Pb2SnTiO6 [P4/mmm] / r2SCAN (remark: doubtful: it includes the strain energy of another functional's geometry) / heat of formation: -2.06 eV per atom
AuCu3Sn4 [C2], +0.5% biaxial strain in the (001) plane / LDA / N(E) within ~0.4 eV of EF: 0.318 states/eV per atom / energy relative to the unstrained structure: 0.490 meV/atom / average of the two in-plane principal stresses (tension taken as positive): 0.757 GPa